{"compound": "Cd1 Mg3 O8 Zn4", "space_group": "P3m1, no. 156", "system": "neutral Zn vacancy (site 1 of 4), supercell of 48 atoms", "method": "PBEsol", "remark": "doubtful: the moment doesn't fit the electron count, so bands are partly filled on this k-mesh", "net spin magnetization integrated over the cell [Bohr magnetons]": 1.269, "max. atomic spin moment ms [Bohr magnetons]": 0.273}
{"compound": "(11-20)-oriented Al1 H1 Rb1 Sb1 surface", "space_group": "R3m, no. 160", "system": "d_slab = 4.4 Å", "method": "PBEsol", "surface energy per unit area [J/m2]": 0.4}
{"compound": "Ni3 Pd1 Sn4 Sr2", "space_group": "P-4m2, no. 115", "system": "neutral Ni antisite on the Sn site (site 3 of 3), supercell of 30 atoms", "method": "GAM", "DOS near EF (about ±0.4 eV) [states/eV per atom]": 0.639}
{"compound": "Cu4TeSeS2", "space_group": "P1", "method": "PBEsol", "calculated energy band gap [eV]": 0.0}
{"compound": "Cu1 Fe1 Pd1 Pt1", "space_group": "I-4m2, no. 119", "system": "Co substituting for Pd, site fraction 1/8", "method": "r2SCAN", "substitutional energy [eV]": 0.5}
{"compound": "enargite-type copper selenophosphate", "system": "Sn substituting for Cu (site 1 of 2), site fraction 1/12", "method": "r2SCAN", "substitutional energy [eV]": 1.3}
{"compound": "Ti3FeRh2", "space_group": "P4/mmm", "system": "(110) surface, 8.2 Å film", "method": "HISS", "remark": "doubtful: it includes the strain energy of another functional's geometry", "surface energy per unit area [J/m2]": 2.6}
{"compound": "Hf3 S3 Se5 Ti1", "system": "N substituting for Se (site 1 of 5) in a sheet, site fraction 1/15", "method": "r2SCAN", "length of lattice vector a [Å]": 3.652, "unit-cell parameter b [Å]": 12.59, "separation of the outermost nuclei along the surface normal [Å]": 3.334, "average distance from the dopant site to its 3 nearest neighbors [Å]": 1.965, "per-atom area change ΔA/A0 [%]": -1.862}
{"compound": "RbC2N2I3", "space_group": "Pmmn", "system": "neutral N vacancy, 32-atom cell", "method": "r2SCAN", "remark": "doubtful: differences from other cells or methods may come from unequal k-meshes, smearings or other settings", "max. atomic spin moment ms [Bohr magnetons]": 0.619}
{"compound": "Mg6 Sn2 Sr1", "space_group": "P4/mmm, no. 123", "system": "neutral Mg vacancy (site 3 of 3), supercell of 36 atoms", "method": "PBEsol", "DOS near EF (about ±0.4 eV) [states/eV per atom]": 0.364}
{"compound": "Al1 Lu1 O6 Y2", "space_group": "R-3, no. 148", "system": "neutral H interstitial, supercell of 30 atoms", "method": "TASK", "net spin magnetization integrated over the cell [Bohr magnetons]": 1, "max. atomic spin moment ms [Bohr magnetons]": 0.402}
{"compound": "(100)-oriented Fe5 O8 surface", "space_group": "C2/m, no. 12", "system": "d_slab = 4.8 Å", "method": "r2SCAN", "electron spin polarization in an energy window around EF [%]": -99.20, "max. atomic spin moment ms [Bohr magnetons]": 3.426}
{"compound": "Co1 Ir7", "space_group": "Fm-3m, no. 225", "system": "Rh substituting for Co, site fraction 1/4", "method": "LDA", "remark": "doubtful", "net spin magnetization integrated over the cell [Bohr magnetons]": 2.347}
{"compound": "ScNbO4", "space_group": "Pnc2", "system": "Ge substituting for Nb, 1 in 8", "method": "r2SCAN", "substitutional energy [eV]": 6.7}
{"compound": "(101)-oriented Ag2 Sc1 Y3 surface", "space_group": "P4/mmm, no. 123", "system": "d_slab = 6.8 Å", "method": "LDA", "DOS near EF (about ±0.2 eV) [states/eV per atom]": 1.392}
{"compound": "delafossite LaCuO2", "space_group": "R-3m, no. 166", "system": "Eu substituting for La, 12.5% Eu-doped", "method": "HISS", "calculated HOMO-LUMO gap [eV]": 3.622, "net spin magnetization integrated over the cell [Bohr magnetons]": 6, "max. atomic spin moment ms [Bohr magnetons]": 5.968}
{"compound": "Pt1 Y2 Zn3", "space_group": "Pmm2, no. 25", "system": "Al substituting for Zn (next to 2 Pt and 1 Zn), site fraction 1/24", "method": "PBEsol", "substitutional energy [eV]": -0.2}
{"compound": "Cu2 Hg1 S2 Se2 Si1", "space_group": "Fmm2, no. 42", "method": "r2SCAN+SOC", "average electron effective mass [m_e]": 0.14}
{"compound": "(001)-oriented Si10 Ta2 W3 surface", "space_group": "C2/m, no. 12", "system": "d_slab = 10.2 Å", "method": "PBEsol", "calculated energy band gap [eV]": 0.0}
{"compound": "Co3Pt2Pd2Ni", "space_group": "P-4m2", "system": "In substituting for Pd, 1 in 8", "method": "r2SCAN+rVV10", "DOS near EF (about ±0.4 eV) [states/eV per atom]": 0.832, "electron spin polarization in an energy window around EF [%]": -65.81, "net spin magnetization integrated over the cell [Bohr magnetons]": 33, "max. atomic spin moment ms [Bohr magnetons]": 2.194}
{"compound": "(11-20)-oriented C3 Nb3 Zr1 surface", "space_group": "R3m, no. 160", "system": "d_slab = 4.7 Å", "method": "HSE06", "calculated energy band gap [eV]": 0.0}
{"compound": "InGaAlSb3", "space_group": "P3m1", "system": "Si substituting for Al (site 2 of 2), 25% Si", "method": "LDA", "remark": "doubtful", "net spin magnetization integrated over the cell [Bohr magnetons]": 0.129, "max. atomic spin moment ms [Bohr magnetons]": 0.076}
{"compound": "As1 S2 Sb2", "space_group": "C2/m, no. 12", "system": "Ru substituting for Sb (3-fold site), site fraction 1/12", "method": "PBEsol+DMFT", "largest paramagnetic-state d-shell local moment at long times [Bohr magnetons]": 0.256, "highest instantaneous on-site magnetic moment of the d electrons [Bohr magnetons]": 1.380}
{"compound": "NaHF2 (sodium acid fluoride)", "space_group": "Pnnm, no. 58", "system": "Cd substituting for Na, site fraction 1/8", "method": "r2SCAN", "length of lattice vector a [Å]": 4.723, "unit-cell parameter b [Å]": 5.567, "cell length c [Å]": 3.422, "average distance from the dopant site to its 6 nearest neighbors [Å]": 2.548, "change in cell volume per atom [%]": 4.868}
{"compound": "C2 Mo3 N2 Ta1", "space_group": "P-6m2, no. 187", "system": "B substituting for C, site fraction 1/8", "method": "r2SCAN+SOC", "remark": "doubtful: it includes the strain energy of another functional's geometry", "substitutional energy [eV]": 0.3}
{"compound": "TaCoAl5", "space_group": "P4/mmm", "system": "Cu substituting for Co, 1 in 4", "method": "r2SCAN", "length of lattice vector a [Å]": 4.056, "cell length c [Å]": 6.503, "average distance from the dopant site to its 8 nearest neighbors [Å]": 2.451, "change in cell volume per atom [%]": 0.926}
{"compound": "Mg5HgO6", "space_group": "C2/m", "method": "MACE-MPA-0+D3(BJ) (machine-learned potential)", "atomic volume [Å^3/atom]": 10}
{"compound": "(10-10)-oriented Fe1 Nb2 V3 surface", "space_group": "P63/mmc, no. 194", "system": "d_slab = 8.6 Å", "method": "r2SCAN", "DOS near EF (about ±0.2 eV) [states/eV per atom]": 1.189}
{"compound": "Co4Pt3Ni", "space_group": "Immm", "system": "(010) surface, 3.7 Å film", "method": "MACE-MPA-0 (machine-learned potential)", "surface energy per unit area [J/m2]": 2.1}
{"compound": "As1 P1 V1 W1", "space_group": "Pmn21, no. 31", "method": "r2SCAN", "E_f [eV/atom]": -0.5}
{"compound": "Mg1 Rh3 Y2", "space_group": "P-3m1, no. 164", "system": "Ir substituting for Rh (next to 4 Mg and 4 Y), site fraction 1/18", "method": "HSE06", "DOS near EF (about ±0.4 eV) [states/eV per atom]": 0.262}
{"compound": "Al1 As2 Ga5 Sb4", "space_group": "Pmm2, no. 25", "system": "neutral As antisite on the Ga site (site 1 of 5), supercell size: 24 atoms, reference: pure elements", "method": "WC", "remark": "doubtful: it includes the strain energy of another functional's geometry", "formation energy [eV]": 1.5}